K3Sc2HfTe6 (C2/m) by r2SCAN+rVV10 => calculated bandgap 0.0 eV
BaMgSb2 (I4/mmm, tetragonal) by r2SCAN+rVV10 => calculated band gap including spin-orbit coupling 0.00 eV
SrZn2N2 (C2/m) by r²SCAN => elastic stiffness C44 77.9 GPa, elastic stiffness C55 71.6 GPa, elastic stiffness C66 65.4 GPa, elastic stiffness C15 3.4 GPa, elastic stiffness C25 8.1 GPa, elastic stiffness C35 2.3 GPa
InHfS2 (R3m, rhombohedral) by r²SCAN => imaginary dielectric function ε2 (interband only) at 3 eV 12, imaginary dielectric function ε2 (interband only) at 5 eV 5.8
Ni2IrPt3 (Cmmm, orthorhombic) by r²SCAN => ρλ along the worst axis 8.09 ×10⁻¹⁶ Ω m², current spin polarization -13 %
RhAu5 (Cm) by r²SCAN => dNN(Au–Au) 2.82 Å, nearest-neighbour Rh–Au distance 2.82 Å
CsSrAlSe3 (Cmcm, orthorhombic) by r2SCAN+rVV10 => electron density-of-states effective mass 0.43 m₀, electron effective density of states (Nc) at room temperature 7.2e+18 per cm³, energy difference between the first and second conduction bands 0.29 eV, hole effective mass mh* 1.1 m₀, hole DOS mass mdh 2.4 m₀, valence-band effective DOS at room temperature 9.4e+19 per cm³
Co5Zn2AlB2 (P4/mbm) by r²SCAN => n(Co 3d) per atom summed over filled states 8.0, band center ε_3d − EF of occupied Co states -1.78 eV, n(Zn 3d) per atom summed over filled states 10, band center ε_3d − EF of occupied Zn states -7.19 eV, n(Al 3p) per atom summed over filled states 2.6, band center ε_3p − EF of occupied Al states -3.92 eV
Ba2ZnSbN (P21/m, monoclinic), 121Sb Mössbauer parameters by r2SCAN+rVV10 => Sb IS vs. InSb 1.20 mm/s, quadrupolar coupling constant at the Sb nucleus -3.68 mm/s, Sb-site Vzz 8.40 ×10²¹ V/m², η of the EFG at Sb 0.88
NaNiPaTe3 (P21/m, monoclinic) by r2SCAN+rVV10 => mean atomic volume 29 Å3/atom
V2O4(OH) (C2/m, monoclinic) by r2SCAN+U => energy above hull (E_hull) 30 meV atom⁻¹, ρ_calc 3.24 g cm⁻³
KAuS (Cmcm) by r2SCAN+rVV10 => c-axis hole mass mh,c 0.57 m₀, hole eff. mass (a direction) 1.5 m₀, hole effective mass along b 2.9 m₀
Sr2Pd3 (Cmce, orthorhombic) by r²SCAN => imaginary dielectric function ε2 (interband only) at 0.5 eV 22, imaginary dielectric function ε2 (interband only) at 0.75 eV 21, imaginary dielectric function ε2 (interband only) at 1 eV 23, imaginary dielectric function ε2 (interband only) at 1.25 eV 27, imaginary dielectric function ε2 (interband only) at 1.5 eV 21, imaginary dielectric function ε2 (interband only) at 2 eV 12
Ga4Cr2O9 (P-3c1) by r2SCAN+U => B0 235 GPa
Pt2NiAl (Fm-3m, cubic) by r2SCAN+SOC => μ₀M_spin 0.10 T
NiCuZn2 (Fm-3m, cubic) by r²SCAN => mean atomic volume 12 Å3/atom
YHfPd6 (P4/mmm, tetragonal) by r²SCAN => density of states at the Fermi level 0.20 per eV per atom
Ti2NbP2 (P4/mbm) by r²SCAN => ρλ along the worst axis 16.6 ×10⁻¹⁶ Ω m²
NaAg2NiCl6 (P1, triclinic) by r2SCAN+U => magnetization M 0.0 μ_B/atom
Co2VSn (Fm-3m, cubic) by r²SCAN => average QTAIM atomic volume of Co 13.2 Å3, average QTAIM atomic volume of V 10.3 Å3, average QTAIM atomic volume of Sn 16.5 Å3
V5W2Cr2 (P-1, triclinic) by r²SCAN => elastic stiffness C24 -4.0 GPa, elastic stiffness C25 -22.4 GPa, elastic stiffness C26 3.2 GPa, elastic stiffness C34 -1.7 GPa, elastic stiffness C35 18.7 GPa, elastic stiffness C36 -4.8 GPa
CuSbTe (Pnma, orthorhombic) by r2SCAN+rVV10 => B0 55 GPa
C11H11NO2 (P21, monoclinic) by r2SCAN+rVV10 => b-axis electron effective mass 4.4 m₀, effective mass mn* for electrons 10° away from [10−1] 45 m₀
LaNi2O4 (C2/c, monoclinic) by r2SCAN+U => average Bader charge of La 2.17 e, average Bader charge of Ni 1.29 e, average Bader charge of O -1.19 e